Calculated properties

molecular O₂ at an interstitial site in a-InGaZnO₄ with a reduced density of 5.24 g/cm³, cavity-adjacent position occupied in the 0 charge state by spin-triplet O₂, both O atoms uncoordinated by metal by HISS (remark: a learned potential made the glass; not checked against measurements, and a related check on crystals missed; one site in one model) -> effective correlation energy U -0.01 eV
C in place of Si close to the boundary between the SiO₂ film and the 4H-SiC(11̄00) substrate, in 4H-SiC, 2.0 Å from interface 1, site coordinated by 4 C by TASK (remark: one site in one model; includes a wider rearrangement of the stack; the same calculation in HSE06 missed its lab check) -> effective correlation energy U (charge +1) 2.24 eV
near-interface O vacancy in Al₂O₃/GaN(0001), 3.1 Å deep in a-Al₂O₃ on Ga-face GaN (0001), interface 1, 3 Al neighbours by HSE06 (remark: one site in one model; not converged with the cell's size; a lower structure may be missing; this method missed its lab check) -> effective correlation energy U (charge +1) -0.41 eV
interstitial O in amorphous Ga-Zn oxide (Ga:Zn = 1:2), at a site where it rests at charge 0 as a peroxide ion, with O bonded to Ga at 1.90 Å, Zn at 2.08 Å, and O bonded to Zn at 1.92 Å, Zn at 1.98 Å by HSE06 (remark: a learned potential made the glass; not checked against measurements, and a related check on crystals missed; a single hole may be bound too weakly; one site in one model; a lower form of another sort isn't counted) -> effective correlation energy U -1.12 eV
missing O atom near the interface of amorphous Al₂O₃ with amorphous InGa₃Zn₂O₈, 2.8 Å deep in the a-InGa₃Zn₂O₈ layer measured from interface 2, bonded to 3 Ga and 1 Zn by r²SCAN (remark: one site in one model; a lower structure may be missing; the same calculation in HSE06 missed its lab check) -> effective correlation energy U (charge +1) -1.30 eV
interstitial H near the Al₂O₃/Al₀.₂₅Ga₀.₇₅N(0001) interface, interface 1: amorphous Al₂O₃ on the (0001) Ga-terminated face of Al₀.₂₅Ga₀.₇₅N, site 5.0 Å into the Al₂O₃, bonded to 1 O at q = +1, to 2 Al at q = -1 by r²SCAN (remark: one site in one model; the H stays a proton, with its electrons on the stack's own atoms; its depth differs with its charge; the same calculation in HSE06 missed its lab check) -> effective correlation energy U (charge 0) -3.14 eV
oxygen interstitial (O_i) in amorphous In-Zn oxide with In:Zn = 2:1, at a site where it rests at charge 0 as a peroxide ion, with O bonded to In at 2.18 Å, In at 2.28 Å, In at 2.38 Å, In at 2.59 Å, and O bonded to In at 2.23 Å, In at 2.33 Å, In at 2.49 Å by HSE06 (remark: a learned potential made the glass; not checked against measurements, and a related check on crystals missed; a single hole may be bound too weakly; one site in one model; a lower form of another sort isn't counted) -> effective correlation energy U -0.80 eV
molecular O₂ trapped interstitially in an amorphous In/Ga/Zn oxide, In:Ga:Zn = 3:1:2, at a site beside a void where it rests at charge 0 as a triplet O2 molecule, with O bonded to In at 2.64 Å, and O bonded to In at 2.53 Å, In at 2.59 Å by HSE06 (relaxed in HSE06) (remark: a learned potential made the glass; not checked against measurements, and a related check on crystals missed; one site in one model) -> effective correlation energy U 0.13 eV
oxygen interstitial (O_i) in amorphous In-Zn oxide with In:Zn = 1:3, at a site where it rests at charge 0 as a peroxide ion, with O bonded to Zn at 1.94 Å, Zn at 2.09 Å, In at 2.42 Å, and O bonded to Zn at 2.01 Å, In at 2.16 Å, Zn at 2.50 Å by HSE06 (relaxed in HSE06) (remark: a learned potential made the glass; not checked against measurements, and a related check on crystals missed; one site in one model) -> effective correlation energy U -0.48 eV
oxygen interstitial (O_i) in amorphous In-Ga oxide with In:Ga = 2:1, where the defect of charge 0 is a peroxide species, first O coordinated to Ga at 2.07 Å and In at 2.31 and 2.55 Å, second to In at 2.14 and 2.19 Å by HISS (remark: a learned potential made the glass; not checked against measurements, and a related check on crystals missed; a single hole may be bound too weakly; one site in one model) -> effective correlation energy U -1.30 eV
N on O's site in amorphous In-Ga-Zn oxide (In:Ga:Zn = 2:3:1), at an O site originally bonded to Ga at 1.83 Å, Ga at 1.87 Å, In at 2.16 Å by HSE06 (relaxed in HSE06) (remark: a learned potential made the glass; not checked against measurements, and a related check on crystals missed; one site in one model) -> effective correlation energy U -0.21 eV
an N vacancy near the interface of Si3N4 on the polar faces of GaN, 4.0 Å into the amorphous Si3N4 from interface 2, the N face, (000-1), of GaN against Si3N4, at a site bonded to 3 Si by r²SCAN (remark: one site in one model; the defect moves or rebonds away from this site; the same calculation in HSE06 missed its lab check) -> effective correlation energy U (charge 0) -1.10 eV
Si monovacancy in the vicinity of the Si₀.₇₅Ge₀.₂₅(001)/SiO₂ interface with Si₀.₇₅Ge₀.₂₅ biaxially strained to the Si lattice parameter, 4.8 Å from interface 2 on the Si₀.₇₅Ge₀.₂₅ side, at a site with 1 Ge and 3 Si nearest neighbours by HSE06 (remark: one site in one model; a nearby site is lower; a lower state of another sort isn't counted; includes a wider rearrangement of the stack; this method missed its lab check) -> effective correlation energy U (charge -1) 0.38 eV
interstitial O in amorphous In-Ga-Zn oxide (In:Ga:Zn = 2:1:3), at a site where it rests at charge 0 as a peroxide ion, with O bonded to In at 2.16 Å, In at 2.25 Å, In at 2.29 Å, and O bonded to Zn at 2.07 Å, Zn at 2.10 Å by HSE06 (relaxed in HSE06) (remark: a learned potential made the glass; not checked against measurements, and a related check on crystals missed; one site in one model; includes a lasting rearrangement of the glass; a lower form of another sort isn't counted) -> effective correlation energy U -0.90 eV
a Si vacancy near the interface of Si3N4 on Si(001), 3.8 Å into the Si from interface 2, at a site bonded to 4 Si by r²SCAN (remark: one site in one model; a nearby site is lower; a lower state of another sort isn't counted; includes a wider rearrangement of the stack; not converged with the cell's size; the same calculation in HSE06 missed its lab check) -> effective correlation energy U (charge +1) 0.18 eV
a Ge dangling bond (backed by three Ge) near the interface of GeO2 on Ge(001), 1.4 Å into the Ge from interface 2 by r²SCAN (remark: one site in one model; the same calculation in HSE06 failed its lab check on Si and SiC) -> effective correlation energy U (charge 0) 0.39 eV